DFT results

Formula; System; Theory; Remark; C 1s core-electron binding energy (CEBE) from the adsorbate-free substrate's vacuum level on a scale anchored to one measured line [eV]
amorphous SiO₂ bearing 4.1 OH groups per square nanometer; "C atom (in C11H24HfN3; bonded to H, 2 C and Hf; one of 5 alike) of reacted HfCp(NMe2)3 (turned into C11H24HfN3 (with H from the slab, on O)), adsorption density 0.69 nm⁻²"; r2SCAN ΔSCF on r2SCAN+rVV10 geometries; "its lab check passed, but had no case like this; one small patch, and a learned potential made the glass; the surface is metastable, as it has a lower form; other products may be lower"; 290.17